Crystal, Symmetry, System, expt., Method, Remark, Result
CsIr6Zn4As2, #123, -, -, r2SCAN, -, K_0 89 GPa
WOsB4, #59, -, -, r2SCAN, -, K_0 336 GPa
GaAlSe3(20-1) slab, #9, -, -, r2SCAN+rVV10, -, γ_surf 0.5 J m-2
Mg2ZnTe3, C2/m, -, -, r2SCAN+rVV10, -, density ρ 4.38 g/cm3; E_coh per atom 2.92 eV per atom
CaPb2WO6, #14, -, -, r2SCAN+rVV10, with spin-orbit coupling, ΔE vs. competing phases 55 meV/atom
Ba3Nb8HO13, Cmmm, compare: mixture, -, LDA against the same mixture relaxed again, -, ΔE_LDA vs. competing-phase mixture 25 meV/atom
YCrF6, R-3, -, -, r2SCAN, the magnetic order is undecided, largest local moment 2.40 μB; J_s 0.00 T; magnetic energy difference ΔE = E_other − E_FM (lowest-energy other order) 0.0 meV per magnetic atom
NiAlF7, P21, -, -, HSE06, -, calculated smallest direct gap 2.24 eV
ScGaTe3(01-18) slab, #160, -, -, r2SCAN+rVV10, -, γ_surf 0.5 J m-2
HfRe3N6, #193, -, -, PBEsol, -, volume per atom 11 A^3/atom
ScTi3Sn7SbO16, #1, -, -, HSE06, -, calculated band gap E_g 1.9 eV
Hf5Ga2B8, #187, -, -, r2SCAN, -, E_form -0.9 eV per atom
MgSnS3, Cmc21, -, -, rev-vdW-DF2, -, magnetic moment 0.0 μB/atom
La5RhS4, #87, -, -, r2SCAN, -, K_0 76 GPa
Ba3Nb4O12, Im-3m, -, -, r2SCAN, -, K_0 192 GPa
Mg2Pd5Si, #55, -, -, r2SCAN, -, density ρ 8.65 g/cm3; ΔE vs. competing phases -46 meV/atom; E_coh per atom 4.29 eV per atom; density of states at the Fermi energy 0.21 per eV per atom
Pt11Bi16I6, #90, -, -, r2SCAN+rVV10, -, volume per atom 28 A^3/atom
Pd5AuSn2, Immm, -, -, r2SCAN, -, rigidity modulus 44 GPa; Young modulus 122 GPa
AlTaN2, P63/mmc, (0001) surface, -, r2SCAN, -, γ_surf 3.1 J m-2
LuTa2B6(11-23) slab, #166, -, -, r2SCAN, -, γ_surf 2.3 J m-2
Mn2Ni2Sn3, Pnma, -, -, r2SCAN, -, rigidity modulus 45 GPa; Young modulus 116 GPa
beryllium selenide (BeSe), #53, -, -, r2SCANh, -, magnetic moment 0.0 μB/atom
Cu2V4O11, C2/m, -, -, r2SCAN+U, -, rigidity modulus 33 GPa; Young modulus 90 GPa
Rh2WO6, #162, -, -, PBEsol, -, volume per atom 10 A^3/atom
TlSrBr2Cl, #63, -, -, r2SCAN+rVV10, -, rigidity modulus 9 GPa; Young modulus 25 GPa
K2TiSb2S6, #147, -, -, r2SCAN+rVV10, -, density ρ 3.32 g/cm3; ΔE vs. competing phases 21 meV/atom; E_coh per atom 3.83 eV per atom
CuAu-I ordered In0.5Ga0.5As, -, -, "In0.5Ga0.5As (alloy, F-43m): band gap 0.81 eV", r2SCANh, -, calculated smallest direct gap 0.78 eV; density ρ 5.48 g/cm3; ΔE vs. competing phases 24 meV/atom
Tm2ZrNi2, C2/m, -, -, r2SCAN, -, E_form -0.4 eV per atom
SnSi2O6, #5, -, -, r2SCAN, -, magnetic moment 0.0 μB/atom
dysprosium oxide fluoride (DyOF), #129, (201) facet, -, r2SCAN, -, γ_surf 1.0 J m-2
ThCo2Si2, I4/mmm, -, -, r2SCAN, -, E_form -0.7 eV per atom
stibiotantalite (TaSbO4), -, -, -, HSE06, -, magnetic moment 0.0 μB/atom